Computed values

Calculations on InZnCe (P6₃/mmc, No. 194) with rev-vdW-DF2 yield a net spin moment of 0.26 μB/atom. With HISS, we obtain for ReTa₄Te₁₀ (Cm, No. 8) ((001)-plane biaxial strain: +2%, cell clamped out of plane) a near-Fermi-level density of states (DOS, window half-width ≈ 0.4 eV) of 0.323 states/eV per atom. With r2SCAN, we obtain for AlFe₅ (C2/m, No. 12) (FM state) a net spin moment of 2.09 μB/atom. Calculations on Zr2Sn (I4/mcm) with r2SCAN yield a formation energy of -0.51 eV/atom.